First-principles data

AlB3N3P in #156 | PBE+D3(BJ) | formation energy per atom -0.82 eV per atom
Zn3SeTe2 in #156 | PET-OMAD-S (machine-learned potential) | formation energy per atom -0.47 eV per atom
Ge2Si3C3Sn2 in #160 | DFT-PBEsol | formation energy per atom 0.32 eV per atom
RuCo7 in #38 | SevenNet-l3i5 (machine-learned potential) | formation energy per atom 0.05 eV per atom